Calculations on the point defect B(C) (next to 3 Hf and 3 W) in Hf2Nb2WC5 [R3m] (1/20 substitution) with r2SCAN+D3(BJ)-ATM yield a N(E) within ~0.4 eV of EF of 0.265 states/eV per atom.

With LDA, we obtain for CsCdAs [P4/nmm] (remark: doubtful: it includes the strain energy of another functional's geometry) a ΔEf of -0.51 eV atom⁻¹.

With MACE-MPA-0 (machine-learned potential), we obtain for MnPtGe [P-6m2] a modulus of rigidity (Hill average) of 37.70 GPa, a Young's modulus (Voigt–Reuss–Hill average) of 103.4 GPa, a C11 of 229.7 GPa, a C12 of 174.2 GPa, a C13 of 71.41 GPa and a C33 of 169.5 GPa.

With r2SCAN0, we obtain for the point defect Se(Cl) (4-fold site) in potassium magnesium chloride [P4/mbm] (1/24 substitution) a calculated maximum bandgap in the neighbourhood of the Fermi energy of 3.066 eV, a calculated E_gap (HOMO-LUMO) of 2.839 eV, a M_tot per cell of 1 μB and a highest spin moment of any atom of 0.633 μB.

Calculations on Mg2ScCu [C2/m] with LDA yield a N(E) within ~0.4 eV of EF of 0.690 states/eV per atom.

With r2SCAN, we obtain for Ni substituting for Cu in K5CuSb2 [R-3m] (1 in 4) a M_tot per cell of 1 μB and a highest spin moment of any atom of 0.749 μB.

With PBEsol, we obtain for Bi substituting for Mg in MgCd3S2Se2 [R3m] (1 in 4) (remark: doubtful: the moment doesn't fit the electron count, so bands are partly filled on this k-mesh) a M_tot per cell of 0.778 μB and a highest spin moment of any atom of 0.210 μB.

With HISS, we obtain for MgLuAlO4 [R3m] a calculated maximum bandgap in the neighbourhood of the Fermi energy of 6.551 eV and a calculated E_gap (HOMO-LUMO) of 6.551 eV.

Calculations on LiCdInTe3 [P1] with PBEsol yield a K0 of 29 GPa.

Calculations on WMo2Co2 [I4mm] with r2SCAN yield a N(E) within ~0.2 eV of EF of 0.523 states/eV per atom, a degree of spin polarisation around EF of -43.42 % and a highest spin moment of any atom of 1.301 μB.

Calculations on the point defect Se(O) (next to 1 Bi and 2 Mg) in MgBi2O4 [C2/m] (1/16 substitution) with r2SCAN (remark: doubtful: the cell isn't fully relaxed) yield a calculated maximum bandgap in the neighbourhood of the Fermi energy of 1.934 eV and a calculated E_gap (HOMO-LUMO) of 1.934 eV.

With PBEsol, we obtain for Zr substituting for Ti in Ti2O3 [Immm] (12.5% Zr) a N(E) within ~0.4 eV of EF of 0.466 states/eV per atom.

Calculations on SrGeN2 (001) [P21/c] (t_film = 7.9 Å) with HSE06 yield a calculated direct gap Eg,dir of 2.397 eV.

With r2SCAN, we obtain for Fe5Ni6Ge [Immm] a total magnetic moment per atom of 1.50 μB per atom.

With OFR2, we obtain for the point defect C(N) in antiperovskite Fe3PtN (12.5% C-doped) a N(E) within ~0.4 eV of EF of 0.816 states/eV per atom, a degree of spin polarisation around EF of -60.89 %, a M_tot per cell of 65.27 μB and a highest spin moment of any atom of 2.602 μB.

With r2SCAN, we obtain for the point defect N(i)⁰ in Ta4Nb4CN3 [P3m1] (supercell size: 48 atoms, reference: pure elements) a formation enthalpy of -1.58 eV.